* LaHTe2 [P21/m]: PBEsol volume 29 Å³/atom